First-principles data

rhombohedral Fe12LaB6 (No. 166)
functional: r2SCAN meta-GGA
minimum Fe–B interatomic distance: 2.06 angstrom
minimum La–B interatomic distance: 3.07 angstrom

triclinic C20H10Cl2N2O2 (No. 2)
functional: r²SCAN+rVV10
minimum H–N interatomic distance: 1.02 angstrom
minimum C–H interatomic distance: 1.08 angstrom
minimum C–O interatomic distance: 1.24 angstrom
minimum C–N interatomic distance: 1.36 angstrom
first-neighbor distance r(C–C): 1.37 angstrom
minimum C–Cl interatomic distance: 1.74 angstrom

tetragonal PaKOS2 (No. 123)
functional: r2SCAN meta-GGA
minimum Pa–O interatomic distance: 2.10 angstrom
minimum Pa–S interatomic distance: 2.68 angstrom
minimum K–S interatomic distance: 3.40 angstrom

orthorhombic Ga5Ag7La (No. 44)
functional: r2SCAN meta-GGA
first-neighbor distance r(Ga–Ga): 2.63 angstrom
minimum Ag–Ga interatomic distance: 2.69 angstrom
first-neighbor distance r(Ag–Ag): 2.81 angstrom
minimum La–Ag interatomic distance: 3.21 angstrom

monoclinic Bi2YS4Cl (No. 12)
functional: r²SCAN+rVV10
minimum Bi–S interatomic distance: 2.68 angstrom
minimum Y–S interatomic distance: 2.71 angstrom
minimum Bi–Cl interatomic distance: 3.20 angstrom

orthorhombic PdAsO4 (No. 30)
functional: r2SCAN meta-GGA
minimum As–O interatomic distance: 1.83 angstrom
minimum Pd–O interatomic distance: 1.97 angstrom

RbNp2F11 (Ibam)
functional: r²SCAN+U
minimum Np–F interatomic distance: 2.04 angstrom
minimum Rb–F interatomic distance: 2.86 angstrom

tetragonal Ga4V2Sc (No. 139)
functional: r2SCAN meta-GGA
first-neighbor distance r(Ga–Ga): 2.57 angstrom
first-neighbor distance r(V–V): 2.62 angstrom
minimum Sc–Ga interatomic distance: 2.75 angstrom

monoclinic NpY2K2Se6 (No. 12)
functional: r²SCAN+rVV10
minimum Np–Se interatomic distance: 2.83 angstrom
minimum Y–Se interatomic distance: 2.87 angstrom
minimum K–Se interatomic distance: 3.29 angstrom

Ni15RhGe4 (P4/mmm)
functional: r2SCAN meta-GGA
minimum Ni–Ge interatomic distance: 2.49 angstrom
first-neighbor distance r(Ni–Ni): 2.50 angstrom
minimum Ni–Rh interatomic distance: 2.51 angstrom

orthorhombic PtRh5V2 (No. 38)
functional: r2SCAN meta-GGA
minimum V–Rh interatomic distance: 2.64 angstrom
minimum V–Pt interatomic distance: 2.67 angstrom

orthorhombic CaFeO5As (No. 19)
functional: r²SCAN+U
minimum As–O interatomic distance: 1.68 angstrom
minimum Fe–O interatomic distance: 1.87 angstrom
minimum Ca–O interatomic distance: 2.27 angstrom

triclinic Bi4B4O14 (No. 2)
functional: r2SCAN meta-GGA
first-neighbor distance r(O–O): 1.21 angstrom
minimum B–O interatomic distance: 1.36 angstrom
minimum Bi–O interatomic distance: 2.13 angstrom

RbFeTaSe3 (P21/m)
functional: r2SCAN meta-GGA
minimum Fe–Se interatomic distance: 2.42 angstrom
minimum Ta–Se interatomic distance: 2.56 angstrom
minimum Rb–Se interatomic distance: 3.36 angstrom

monoclinic SnScCuS3 (No. 11)
functional: r2SCAN meta-GGA
minimum Cu–S interatomic distance: 2.32 angstrom
minimum Sc–S interatomic distance: 2.53 angstrom
minimum Sn–S interatomic distance: 2.86 angstrom

trigonal AcCaKBr6 (No. 163)
functional: r²SCAN+rVV10
minimum Ca–Br interatomic distance: 2.89 angstrom
minimum Ac–Br interatomic distance: 3.04 angstrom
minimum K–Br interatomic distance: 3.25 angstrom

CsK2CeI6 (R3)
functional: r²SCAN+U
minimum Ce–I interatomic distance: 3.17 angstrom
minimum K–I interatomic distance: 3.46 angstrom
minimum Cs–I interatomic distance: 3.76 angstrom

triclinic C16H28Cu4I4N4O2S2 (No. 2)
functional: r²SCAN+rVV10
minimum Cu–I interatomic distance: 2.60 angstrom

orthorhombic NbBi4O8Br (No. 60)
functional: r2SCAN meta-GGA
minimum Nb–O interatomic distance: 1.86 angstrom
minimum Bi–O interatomic distance: 2.21 angstrom
minimum Bi–Br interatomic distance: 3.45 angstrom

tetragonal Rh2La2AsPO2 (No. 99)
functional: r2SCAN meta-GGA
minimum Rh–P interatomic distance: 2.33 angstrom
minimum La–O interatomic distance: 2.37 angstrom
minimum Rh–As interatomic distance: 2.46 angstrom

cubic AgTlCs2Cl6
functional: r²SCAN+rVV10
minimum Tl–Cl interatomic distance: 2.61 angstrom
minimum Ag–Cl interatomic distance: 2.64 angstrom
minimum Cs–Cl interatomic distance: 3.72 angstrom

hexagonal Rb2Si4O9 (No. 176)
functional: r2SCAN meta-GGA
minimum Si–O interatomic distance: 1.60 angstrom
minimum Rb–O interatomic distance: 2.93 angstrom

Ca2Pd4GeSi (P-3m1)
functional: r2SCAN meta-GGA
minimum Pd–Si interatomic distance: 2.53 angstrom
minimum Pd–Ge interatomic distance: 2.54 angstrom
minimum Ca–Pd interatomic distance: 2.98 angstrom

monoclinic LaAs5 (No. 11)
functional: r2SCAN meta-GGA
first-neighbor distance r(As–As): 2.43 angstrom
minimum La–As interatomic distance: 3.02 angstrom